r2SCAN run on PdCuAl2 (space group P4/mmm, no. 123) finished: V_zz(Pd) = 0.79 ×10²¹ V/m², asymmetry parameter η of the Pd EFG tensor = 0.00, abs(C_Q) for Pd = 12.7 MHz, Pd NQR frequency ν_NQR (highest line) = 3.80 MHz, V_zz(Cu) = -1.17 ×10²¹ V/m², asymmetry parameter η of the Cu EFG tensor = 0.00
r2SCAN run on Yb3Ag2 (space group P4/mbm) finished: V_zz(Ag) = -3.50 ×10²¹ V/m², asymmetry parameter η of the Ag EFG tensor = 0.64
r2SCAN run on Fe3AuO (space group Cmcm, no. 63) finished: V_zz(O) = 2.98 ×10²¹ V/m², asymmetry parameter η of the O EFG tensor = 0.45, abs(C_Q) for O = 1.84 MHz, O NQR frequency ν_NQR (highest line) = 0.533 MHz
r2SCAN run on Sr3In4Al2 (space group C2/m, no. 12) finished: V_zz(Al) = 1.39 ×10²¹ V/m², asymmetry parameter η of the Al EFG tensor = 0.50, abs(C_Q) for Al = 4.94 MHz, Al NQR frequency ν_NQR (highest line) = 1.42 MHz
r2SCAN run on AgCrZrS4 (space group Imma, no. 74) finished: V_zz(Ag) = -4.43 ×10²¹ V/m², asymmetry parameter η of the Ag EFG tensor = 0.69, V_zz(Cr) = -1.09 ×10²¹ V/m², asymmetry parameter η of the Cr EFG tensor = 0.41, abs(C_Q) for Cr = 3.97 MHz, Cr NQR frequency ν_NQR (highest line) = 2.04 MHz
r2SCAN run on La3NiRh2In2Sn (space group Amm2) finished: V_zz(Ni) = -0.91 ×10²¹ V/m², asymmetry parameter η of the Ni EFG tensor = 0.83, abs(C_Q) for Ni = 3.56 MHz, Ni NQR frequency ν_NQR (highest line) = 1.97 MHz, V_zz(Rh) = 13.0 ×10²¹ V/m², asymmetry parameter η of the Rh EFG tensor = 0.34
r2SCAN+rVV10 run on K3GdAs2S8 (space group C2/c) finished: V_zz(Gd) = -10.8 ×10²¹ V/m², asymmetry parameter η of the Gd EFG tensor = 0.37, abs(C_Q) for Gd = 331 MHz, Gd NQR frequency ν_NQR (highest line) = 169 MHz, V_zz(As) = -4.09 ×10²¹ V/m², asymmetry parameter η of the As EFG tensor = 0.12
r2SCAN run on Hf2WPd (space group P4/mmm, no. 123) finished: V_zz(Hf) = 6.47 ×10²¹ V/m², asymmetry parameter η of the Hf EFG tensor = 0.00, abs(C_Q) for Hf = 527 MHz, Hf NQR frequency ν_NQR (highest line) = 113 MHz, V_zz(W) = 24.2 ×10²¹ V/m², asymmetry parameter η of the W EFG tensor = 0.00
r2SCAN run on Na4Ga3Ge3O12(BH4) (space group P-43n) finished: V_zz(Na) = 0.134 ×10²¹ V/m², asymmetry parameter η of the Na EFG tensor = 0.00, abs(C_Q) for Na = 0.337 MHz, Na NQR frequency ν_NQR (highest line) = 0.168 MHz, V_zz(Ga) = -0.47 ×10²¹ V/m², asymmetry parameter η of the Ga EFG tensor = 0.00
r2SCAN run on Ca12MgZn6 (space group Im-3) finished: V_zz(Ca) = 1.29 ×10²¹ V/m², asymmetry parameter η of the Ca EFG tensor = 0.48, abs(C_Q) for Ca = 1.27 MHz, Ca NQR frequency ν_NQR (highest line) = 0.266 MHz, V_zz(Mg) = 0.00 ×10²¹ V/m², V_zz(Zn) = 2.85 ×10²¹ V/m²
r2SCAN run on Gd3Cu4Ge4 (space group Immm, no. 71) finished: V_zz(Cu) = -1.79 ×10²¹ V/m², asymmetry parameter η of the Cu EFG tensor = 0.66, abs(C_Q) for Cu = 9.50 MHz, Cu NQR frequency ν_NQR (highest line) = 5.08 MHz
r2SCAN+U run on CuCdZnF6 (space group C2/c) finished: V_zz(Zn) = -2.04 ×10²¹ V/m², asymmetry parameter η of the Zn EFG tensor = 0.68, abs(C_Q) for Zn = 6.01 MHz, Zn NQR frequency ν_NQR (highest line) = 1.68 MHz
r2SCAN+rVV10 run on NpAsTe (space group P21/m, no. 11) finished: V_zz(As) = -31.5 ×10²¹ V/m², asymmetry parameter η of the As EFG tensor = 0.13, abs(C_Q) for As = 237 MHz, As NQR frequency ν_NQR (highest line) = 119 MHz, V_zz(Te) = 1.99 ×10²¹ V/m², asymmetry parameter η of the Te EFG tensor = 0.12
r2SCAN+rVV10 run on Ba3YAs3 (space group P21/c) finished: V_zz(Y) = 5.95 ×10²¹ V/m², asymmetry parameter η of the Y EFG tensor = 0.44
r2SCAN+rVV10 run on K2ZrAs2S6 (space group P-3, no. 147) finished: V_zz(S) = 14.8 ×10²¹ V/m², asymmetry parameter η of the S EFG tensor = 0.07, abs(C_Q) for S = 24.9 MHz, S NQR frequency ν_NQR (highest line) = 12.4 MHz
r2SCAN+rVV10 run on C14H14ClN3O2 (space group P21) finished: V_zz(Cl) = 34.7 ×10²¹ V/m², asymmetry parameter η of the Cl EFG tensor = 0.12, abs(C_Q) for Cl = 68.6 MHz, Cl NQR frequency ν_NQR (highest line) = 34.4 MHz
r2SCAN run on SrScAu (space group P4/nmm, no. 129) finished: V_zz(Sr) = -1.04 ×10²¹ V/m², asymmetry parameter η of the Sr EFG tensor = 0.00, abs(C_Q) for Sr = 7.68 MHz, Sr NQR frequency ν_NQR (highest line) = 1.28 MHz, V_zz(Sc) = 1.17 ×10²¹ V/m², asymmetry parameter η of the Sc EFG tensor = 0.00
r2SCAN+rVV10 run on SiS2 (silicon disulfide) (space group P21/c, no. 14) finished: V_zz(Si) = 0.73 ×10²¹ V/m², asymmetry parameter η of the Si EFG tensor = 0.50
r2SCAN+rVV10 run on Ba2LuAlSe5 (space group P-1, no. 2) finished: V_zz(Lu) = -6.35 ×10²¹ V/m², asymmetry parameter η of the Lu EFG tensor = 0.81, abs(C_Q) for Lu = 536 MHz, Lu NQR frequency ν_NQR (highest line) = 107 MHz, V_zz(Al) = 1.31 ×10²¹ V/m², asymmetry parameter η of the Al EFG tensor = 0.86
r2SCAN run on YCuSn (space group P63/mmc, no. 194) finished: V_zz(Y) = -1.43 ×10²¹ V/m², asymmetry parameter η of the Y EFG tensor = 0.00, V_zz(Cu) = 4.26 ×10²¹ V/m², asymmetry parameter η of the Cu EFG tensor = 0.00, abs(C_Q) for Cu = 22.7 MHz, Cu NQR frequency ν_NQR (highest line) = 11.3 MHz
r2SCAN+rVV10 run on Tl2BeSiTe4 (space group I-42m, no. 121) finished: V_zz(Tl) = 1.24 ×10²¹ V/m², asymmetry parameter η of the Tl EFG tensor = 0.96, V_zz(Be) = -0.006 ×10²¹ V/m², asymmetry parameter η of the Be EFG tensor = 0.00, abs(C_Q) for Be = 0.0076 MHz, Be NQR frequency ν_NQR (highest line) = 0.0038 MHz
r2SCAN run on Na2Mg2O3 (space group P21/c, no. 14) finished: V_zz(Na) = 2.15 ×10²¹ V/m², asymmetry parameter η of the Na EFG tensor = 0.13, abs(C_Q) for Na = 5.42 MHz, Na NQR frequency ν_NQR (highest line) = 2.72 MHz, V_zz(Mg) = 1.74 ×10²¹ V/m², asymmetry parameter η of the Mg EFG tensor = 0.49
r2SCAN+rVV10 run on Ag3AsSe4 (space group Pmn21) finished: V_zz(As) = 0.45 ×10²¹ V/m², asymmetry parameter η of the As EFG tensor = 0.80, abs(C_Q) for As = 3.36 MHz, As NQR frequency ν_NQR (highest line) = 1.85 MHz
r2SCAN run on Ti2PdAu2 (space group Cmcm, no. 63) finished: V_zz(Ti) = 0.88 ×10²¹ V/m², asymmetry parameter η of the Ti EFG tensor = 0.81, abs(C_Q) for Ti = 5.25 MHz, Ti NQR frequency ν_NQR (highest line) = 1.04 MHz, V_zz(Pd) = -4.43 ×10²¹ V/m², asymmetry parameter η of the Pd EFG tensor = 0.38